DFT results

Crystal & Case & Functional & Remark & Result \\
\hline
Fe-substituted m-phase Hf0.5Zr0.5O2 (P21/c) with a Fe cation fraction of 6.25% and a compensating O-vacancy fraction of 1.56% & fully relaxed, single Hf15Zr15Fe2O63 SQS & r²SCAN+rVV10 & not checked against measurements & shortest edge of the pseudocubic cell 5.111 Å; middle edge of the pseudocubic cell 5.181 Å; longest edge of the pseudocubic cell 5.277 Å \\
pristine GaN(10-10) & Cl atom (in ClMoO2; bonded to Mo, and to Ga of the surface) of the adsorbed product of the step MoO2Cl2 → MoO2Cl* + Cl*, adsorbed at an areal density of 1.01/nm² & PBEsol ΔSCF on r²SCAN+rVV10 geometries & its lab check passed, but had no case like this; the product may have lower forms & core-level Cl 2p3/2 binding energy (from the vacuum level of the adsorbate-free surface, calibrated to one measured line) 204.05 eV \\
single gas-phase pair of neutral Mn and Se atoms & CM-frame energies, classical scattering off the repulsive wall of the lowest electronic state found & scalar-relativistic LDA & not checked against measurements & momentum-transfer cross section (at 100 eV) 3.69 Å²; momentum-transfer cross section (at 300 eV) 2.32 Å²; momentum-transfer cross section (at 1000 eV) 1.22 Å²; momentum-transfer cross section (at 3000 eV) 0.608 Å² \\
transition state of the gas-phase protolysis WH2Cp2 + HI → WH2CpI + CpH & reaction path with 2S+1 = 1 & ωB97X-D3(BJ) & - & W-C distance (breaking bond) 2.17 Å; W-C Mayer bond order (breaking bond) 2.54; H-I distance (breaking bond) 2.52 Å; H-I Mayer bond order (breaking bond) 0.14; W-I distance (forming bond) 3.79 Å; W-I Mayer bond order (forming bond) 0.30 \\
amorphous SiO2 surface model (OH coverage = 4.1 nm⁻²) & band of the antisymmetric Hf-Cl stretch of Cl bonded to Hf (mixed with the torsion of OH bonded to Si; one mode per cell) at the reacting site after the step O-H* + HfCl4 → O-HfCl3* + HCl, computational cell 1.5 nm² in area & rev-vdW-DF2 & one small patch, and a learned potential made the glass; the product may have lower forms & mean length of the stretching bonds 2.395 Å \\
amorphous InGaZnO4 with 6.9 OH per nm² & band of the O-H stretch of OH bonded to Ga (one mode per cell), 1.2 nm² cell & PBEsol & one small patch, and a learned potential made the glass & mean length of the stretching bonds 0.971 Å \\
O2 interstitial in amorphous In-Zn oxide with a cation ratio of In:Zn = 1:2 & charge -1, as a superoxide ion, with O bonded to Zn at 2.13 Å, Zn at 2.27 Å, and O bonded to Zn at 2.15 Å, In at 2.40 Å & r2SCAN & a learned potential made the glass & O-O bond length 1.330 Å; highest harmonic wavenumber of the defect's atoms, with the host held 1140 cm-1; mean Bader charge of that O -0.43 e \\
gaseous GeOBr⁺ & singlet, rearranged, cation of: bromooxogermanium & ωB97X-D3(BJ) & - & harmonic wavenumber (mode 1 of 3 in ascending order) 161 cm-1; harmonic wavenumber (mode 2 of 3 in ascending order) 645 cm-1; harmonic wavenumber (mode 3 of 3 in ascending order) 728 cm-1 \\
surface reaction H2O(ads) + O(ads) → 2 OH(ads) on Al-terminated Al3Ti(110) & - & r²SCAN+rVV10//rev-vdW-DF2 & not checked against measurements & reaction energy (each species adsorbed separately) -0.25 eV \\
β-Si3N4 & substitutional Y impurity at the Si site, charge 0, spin 1/2, about Cs symmetry, nucleus: Si with 4 N at 1.73 to 1.75 Å, 3.32 Å from the atom with the most spin, mean of 4 alike & DD-PBE0 on HSE06 geometries & the isotropic part lacks core polarization & isotropic ²⁹Si hyperfine coupling a 4.19 MHz; axial ²⁹Si hyperfine coupling b (A∥ = a + 2b) -0.51 MHz \\
bulk Ge (Fd-3m) containing Tl_Ge defects at a site fraction of 1.56% (6.8×10²⁰ cm⁻³) & periodic array of neutral dopants, at the undoped r2SCAN lattice, conduction band edge taken at L & r2SCAN & the same calculation in HSE06 missed its lab check & change from spin-orbit coupling in the optical effective mass (undoped host with as many holes in rigid bands) 14 % \\
substitutional N on the O site in a Mo(110)/monoclinic HfO2(010)/Mo(110) stack with 5.6 excess O atoms per nm² & 1.7 Å from the outermost atomic plane of the electrode at interface 1, coordinated by 2 Hf and 1 Mo, 9.4×10¹³ cm⁻² & HSE06 & one site in one model; not checked against measurements & formation energy at the electrode's Fermi level (against N2 molecules and O2 molecules) 3.01 eV \\
ZnSe & substitutional N impurity at the Se site complexed with the H interstitial, charge 0, C3v symmetry, local vibrational mode: the 4th highest of 4 & r2SCAN & - & share of the mode's kinetic energy (on the defect's N) 0.78; share of the mode's kinetic energy (on the defect's H) 0.05; share of the mode's kinetic energy (on a Zn 1.99 Å from the defect's N, the highest in share of 3 such) 0.05; share of the mode's kinetic energy (on a Zn 1.99 Å from the defect's N, the 2nd highest in share of 3 such) 0.05; share of the mode's kinetic energy (on a Zn 1.99 Å from the defect's N, the 3rd highest in share of 3 such) 0.05; angle of the motion from a ⟨111⟩ direction (for the defect's N) 0 degrees \\
the gas-phase dissociative electron attachment e⁻ + WO2H(OiPr) → WO2H + OiPr⁻ & - & PBE0-D3(BJ)//ωB97X-D3(BJ) & not checked against measurements & thermochemical threshold energy at 0 K 3.40 eV \\
the reaction Ir(EtCp)(cod)* + O* → Ir(cyclo[CCH2CH2CHCHCH2CH2CH])(EtCp)* + OH* on Ir(111) & cod: 1,5-cyclooctadiene & optB88-vdW//rev-vdW-DF2 & this method puts whole depositions too far uphill & reaction energy (each species adsorbed separately) -2.14 eV \\
gaseous HBr & 10 Pa in 100 Pa N2 & unimolecular rate theory on PBE0-D3(BJ) & the same calculation in ωB97M-V missed its lab check on main-group rates & log10 of an upper bound on the total one-step unimolecular decomposition rate in s⁻¹ (100 °C) -42.1; log10 of an upper bound on the total one-step unimolecular decomposition rate in s⁻¹ (200 °C) -31.8; log10 of an upper bound on the total one-step unimolecular decomposition rate in s⁻¹ (300 °C) -25.1; log10 of an upper bound on the total one-step unimolecular decomposition rate in s⁻¹ (400 °C) -20.4 \\